Simulation summary

Formula & Case & Method & Remark & Binding energy of the Cu 2p3/2 photoemission line (zero at the Fermi level, calibrated using one measured line) [eV] & ΔBE(Cu 2p3/2) vs. the substrate peak [eV] & ΔBE_initial(Cu 2p3/2) vs. substrate peak [eV] & Screening component of the substrate-referenced copper 2p3/2 binding-energy shift [eV] \\
\hline
bare Cu(100) surface & surface Cu atom (bonded to 8 Cu, and to C and Co of the adsorbate; level with the adsorbate-free surface's top heavy atom) beside the adsorbed product of the step CoCp(CO)2 → Co(C5H5)(CO)* + CO*, areal coverage of 0.99 per square nanometer & r2SCAN ΔSCF on r2SCAN+rVV10 geometries & its lab check passed, but had no case like this; the product may have lower forms & 932.91 & 0.10 & 0.07 & 0.03 \\